DFT results

Mo(110) with 0.9 Cl per nm² on its terrace, etch step *MoOCl + *Cl → MoOCl2(g) (the Mo is an adatom, and takes Cl from the terrace), 1.12 nm² cell / rev-vdW-DF2//r²SCAN+rVV10 (remark: not checked against measurements; the open-shell product is less sure) / reaction energy (to the separated products) 5.70 eV / desorption energy of the gaseous product (from its lowest adsorbed form found) 5.08 eV
Co(0001) with 1.2 F per nm² on its terrace, etch step *Co + *F → CoF(g) (the Co is an adatom, and takes F from the terrace), 0.84 nm² cell / r²SCAN+rVV10 (remark: not checked against measurements; its electronic state is in doubt) / reaction energy (to the adsorbed product in its lowest form found) -0.31 eV
H-transfer step from adsorbed CH3N(CH2)CH2 to the Pt(111) surface, CH3N(CH2)CH2* → CH3N(CH)CH2* + H* / optB88-vdW//rev-vdW-DF2 (remark: not checked against measurements) / reaction energy (each species adsorbed separately) -0.02 eV
N2H4* + Cl* → NH2NH* + HCl* over Ir(111) at an Cl precoverage of 7.8 per nm², 1.03 nm² cell / RPBE//rev-vdW-DF2 (remark: not checked against measurements; the layer rearranges into a higher form than its reference, and a lower one may exist; the search may have missed a lower arrangement of the layer) / reaction energy (each species adsorbed separately) 0.28 eV
reaction Si3H8* → SiH3SiH2* + SiH3* on Co/Si-terminated CoSi(100) precovered with 3.2 Me-amd per nm², 1.56 nm² cell, Me-amd: N,N'-dimethylacetamidinate / rev-vdW-DF2 (remark: not checked against measurements; it may split as it lands; the layer has a lower arrangement that the search missed) / reaction energy (each species adsorbed separately) -0.62 eV
Si0.5Ge0.5(100)(2×1) with two H per dimer (one on each atom), etch step (*Si)2(*SiH)GeH → the surface without it + GeH2(g) (GeH2 leaving, with its neighbour's H), at the Ge that starts bonded to H at 1.54, Si at 2.40, Si at 2.41 and Si at 2.44 Å, whose 2.41 Å bond breaks, whose 2.40 Å bond breaks, whose 2.44 Å bond breaks, 1.22 nm² cell / r²SCAN+rVV10 (remark: this method missed its lab check on desorption; for the first to leave a perfect terrace; one random arrangement of the alloy; other bonds change too) / reaction energy (to the separated products) 5.90 eV
hydrogen-terminated germanium (110) with one Ge-H bond per top-layer atom, etch step (*Ge)(*GeH)GeCl2 → the surface without it + GeCl2(g) (GeCl2 leaving; once the site has reacted with 1 HCl), 1.36 nm² cell / r²SCAN+rVV10 (remark: this method missed its lab check on desorption) / reaction energy (to the separated products) 0.87 eV / desorption energy of the gaseous product 0.47 eV
amorphous Ta3N5, reaction Ta-N + H2 → Ta-H + H-N of one molecule with one Ta-N bond, mean over 3 typical bonds / rev-vdW-DF2 on r²SCAN+rVV10 geometries (remark: the same calculation in r2SCAN+rVV10 missed its lab check on reaction energies; a learned potential made the glass; the search is unsure in glasses with a metal; many such bonds gave no path; at some sites the attacked bond doesn't fully break) / reaction energy (from the free gas and the empty glass, negative if favourable) 0.85 eV
SiH3SiHSiH3(ads) → SiH3SiH(ads) + SiH3(ads) on mixed-terminated (Si/Ti) Ti5Si3(0001) / optB88-vdW//rev-vdW-DF2 (remark: not checked against measurements; the program warned about an electronic state) / reaction energy (each species adsorbed separately) -1.11 eV
(101) face of α-cristobalite (SiO2) bearing 4.9 single silanols (≡Si–OH) per square nanometre, reaction Ga-O-H* + SiH(NMe2)3 → Ga-O-SiH(NMe2)2* + HNMe2 (next cycle's ligand exchange; following O-H* + GaMe3 → O-GaMe2* + CH4 and then O-GaMe2* + H2O → O-GaMe(OH)* + CH4 and then O-GaMe(OH)* + H2O → O-Ga(OH)2* + CH4; the grafted Ga is bonded to one O and one OH of the surface), 1.63 nm² cell / rev-vdW-DF2//r²SCAN+rVV10 (remark: not checked against measurements; the by-product is still bonded; the starting surface has a lower form) / reaction energy (from the separated reactants to the adsorbed products, before desorption) -0.92 eV
reaction Ti(N(CH3)2)2Cl2* + SiI3* → Ti(N(CH3)2)2Cl* + SiClI3* on Si-terminated C49-TiSi2(021) (axes a < c < b) / rev-vdW-DF2 (remark: this method puts whole depositions too far uphill; the surface itself rearranges; an adsorbate has partly split) / reaction energy (each species adsorbed separately) 1.31 eV
the reaction NH3* → NH2* + H* on Ru(10-15) precovered with 1.8 (Cp) per nm², 1.69 nm² cell / RPBE//rev-vdW-DF2 (remark: not checked against measurements) / reaction energy (each species adsorbed separately) -0.70 eV
the reaction CH3CCH2* → CH3CCH* + H* on Al-terminated NiAl(100) / r²SCAN+rVV10//rev-vdW-DF2 (remark: not checked against measurements) / reaction energy (each species adsorbed separately) -0.25 eV
clean AlSb (110) facet, reaction In(CH3)3(g) → In(CH3)2* + CH3* (dissociative adsorption; In(CH3)2 goes to the Sb atom and CH3 to the Al atom) at two bonded surface atoms (bare Al and bare Sb), 1.61 nm² cell / rev-vdW-DF2//r²SCAN+rVV10 (remark: not checked against measurements) / reaction energy (from the separated reactants to the product) -1.75 eV
the reaction SiBr2CH3* → CH3* + SiBr2* on Si-terminated Mo5Si3(110) / RPBE//rev-vdW-DF2 (remark: not checked against measurements) / reaction energy (each species adsorbed separately) -0.15 eV
hydroxylated rutile-SnO2(110) carrying 4.7 terminal OH nm⁻² and 4.7 bridging OH nm⁻², reaction O-H* + Sn(OtBu)4 → O-Sn(OtBu)3* + tBuOH (first ligand exchange), 1.29 nm² cell / HSE06-D3(BJ)//r²SCAN+rVV10 (remark: not checked against measurements; sensitive to the slab's thickness) / reaction energy (from the separated reactants to the separated products) -0.75 eV / reaction energy (from the separated reactants to the separated products, at the best site found) -1.28 eV / reaction energy (from the separated reactants to the adsorbed products, before desorption) -1.37 eV / desorption energy of the gaseous product 0.63 eV
hydroxylated α-Al2O3(0001), with 15.3 bridging OH per nm², reaction O-H* + Ga2Cl6 → O-Ga2Cl5* + HCl (first ligand exchange), 1.37 nm² cell / r²SCAN+rVV10 (remark: not checked against measurements) / reaction energy (from the separated reactants to the separated products, at the best site found) -1.68 eV
fivefold site on the (01-12) surface of GaF3, ligand transfer F* + SiCl2(CH3)2 → Cl* + SiFCl(CH3)2, which hands Cl to a top Ga atom (originally bonded to 5 F), 2.01 nm² cell / ωB97M-V//r²SCAN+rVV10 (remark: not checked against measurements; the ligand ends on another atom) / reaction energy (from the most strongly bound state found to the separated products) 1.35 eV
SiH2F(ads) → SiH2(ads) + F(ads) on NiSi(010) (Ni/Si termination, b < a < c) / rev-vdW-DF2 (remark: not checked against measurements; a bond is so stretched that an adsorbate may be little more than its pieces) / reaction energy (each species adsorbed separately) -0.56 eV
Si(100)-2×1 surface with one OH and one H per dimer and all OH groups aligned on one side of the row, reaction O-H* + O-GaMe2* → (O)2GaMe* + CH4 (later ligand exchange; following O-H* + GaMe3 → O-GaMe2* + CH4; the grafted Ga is bonded to one O and one OH of the surface), 1.18 nm² cell / HSE06-D3(BJ)//r²SCAN+rVV10 (remark: not checked against measurements) / reaction energy (to the separated products) -0.09 eV / reaction energy (to the adsorbed products, before desorption) -0.28 eV / desorption energy of the gaseous product 0.19 eV
a-ZnSnO3, reaction Sn-O + H2 → Sn-H + H-O of one molecule with one Sn-O bond, at one 2.11 Å bond picked for a low transition state, with the attacked Sn bonded to 6 O, and the leaving O to 1 Zn and 2 Sn at angles of 116° and 133° to the bond / PBE0-D3(BJ) on r²SCAN+rVV10 geometries (remark: the same calculation in r2SCAN+rVV10 missed its lab check on reaction energies; a learned potential made the glass; other bonds change too; the search is unsure in glasses with a metal; reducing the cations instead may be far more favourable; the molecule falls apart with no barrier; includes a lasting rearrangement of the glass) / reaction energy (from the free gas and the empty glass, negative if favourable) 0.29 eV
porous OSG (SiCOH) with CH3/Si = 2/3 (Si27C18O45H54 cell), reaction Si-CH3 + HBr → Si-Br + CH4 of one molecule with one Si-CH3 bond, mean over 3 typical bonds / PBE0-D3(BJ) on r²SCAN+rVV10 geometries (remark: the same calculation in r2SCAN+rVV10 missed its lab check on reaction energies; the glass is a bond-switching model) / reaction energy (from the free gas and the empty glass, with the by-product removed to the gas, negative if favourable) -0.97 eV
bare MgO(100), ligand transfer O* + NbCl5 → O-NbCl4* + Cl*, which hands Cl to a top Mg atom (originally bonded to 5 O), 1.41 nm² cell / RPBE//r²SCAN+rVV10 (remark: not checked against measurements; the ligand ends on another atom) / reaction energy (from the separated reactants to the product) 0.10 eV
borosilicate glass with four B to 15 Si (modelled as Si30B8O72), reaction Si-O + NH3 → Si-NH2 + H-O of one molecule with one Si-O bond, at one 1.61 Å bond picked as typical, with the attacked Si bonded to 4 O, and the leaving O to 2 Si at an angle of 148° to the bond / PBE0-D3(BJ) on r²SCAN+rVV10 geometries (remark: the same calculation in r2SCAN+rVV10 missed its lab check on reaction energies; the glass is a bond-switching model) / reaction energy (from the free gas and the empty glass, negative if favourable) 1.16 eV